Within binary-encounter-Bethe (BEB) theory on Hartree-Fock orbitals with an ωB97M-V threshold, gaseous Ir(N2) (name: (dinitrogen)iridium) (remark: not checked against measurements; Hartree-Fock's electronic state may differ from DFT's) is found to have a total electron-impact ionization cross section at 10 eV of 0.300 Å², a total electron-impact ionization cross section at 12 eV of 1.07 Å², a total electron-impact ionization cross section at 15 eV of 2.38 Å², a total electron-impact ionization cross section at 20 eV of 4.14 Å², a total electron-impact ionization cross section at 30 eV of 6.65 Å² and a total electron-impact ionization cross section at 50 eV of 8.61 Å².